Simulation summary

SiC (#186), S_C at an a-type edge threading dislocation, 4H stacking, [0001] line with b = 1/3⟨11-20⟩, glide on (1-100), lowest-energy reconstruction found for the core, single defect per 10.1 Å length of dislocation
functional: dielectric-dependent r2SCAN hybrid on r2SCAN geometries
remark: the same calculation in r2SCAN missed its lab check in Si; may not be converged with the cell's size; a better reconstructed core would probably bind less
defect–dislocation interaction energy at EF = Eg/2 above the VBM, attraction counted as positive, charge 0 at the core and +2 in bulk: 4.38 eV